Calculated properties

- bare Cu(111), one impact of a neutral 50 eV Ar atom, incident along the normal, on a line that passes 0.71 Å from Cu at the top and 1.90 Å from Cu at the top, slab at 0 K, depths below the host's highest atom, negative above it: r²SCAN molecular dynamics (remark: one trajectory, not a mean) kinetic energy of the projectile at t = 24.3 fs 14.33 eV, kinetic energy of the projectile at t = 33.5 fs 5.79 eV, kinetic energy of the projectile at t = 62.9 fs 4.59 eV, kinetic energy of the projectile at t = 77.8 fs 4.91 eV, kinetic energy of the projectile at t = 91.1 fs 4.97 eV, kinetic energy of the projectile at t = 117.7 fs 4.96 eV
- uncovered Mo(110) substrate, one impact of a neutral 35 eV Ar atom, normally incident, aimed 0.87 Å from a top-layer Mo atom and 0.84 Å from one 2.1 Å deep, substrate temperature 0 K, depths relative to the highest substrate atom, negative above it: r²SCAN molecular dynamics (remark: one trajectory, not a mean) kinetic energy of the projectile at t = 1 fs 35.03 eV, kinetic energy of the projectile at t = 6 fs 35.00 eV, kinetic energy of the projectile at t = 11 fs 34.80 eV, kinetic energy of the projectile at t = 16 fs 33.77 eV, kinetic energy of the projectile at t = 21.3 fs 26.72 eV, kinetic energy of the projectile at t = 26.4 fs 11.44 eV
- uncovered Pt(111) substrate, one impact of a neutral 14.3 eV Xe atom, polar angle of incidence 45°, impact parameters of 1.09 Å and 1.00 Å with respect to two first-layer Pt atoms, surface temperature 0 K, depth counted downward from the top host atom: r²SCAN molecular dynamics (remark: one trajectory, not a mean) kinetic energy of the projectile at t = 87.7 fs 6.08 eV, kinetic energy of the projectile at t = 96.1 fs 5.76 eV, kinetic energy of the projectile at t = 137.8 fs 7.11 eV, kinetic energy of the projectile at t = 177.6 fs 7.36 eV, kinetic energy of the projectile at t = 236.9 fs 7.34 eV, kinetic energy of the projectile at t = 276.5 fs 7.29 eV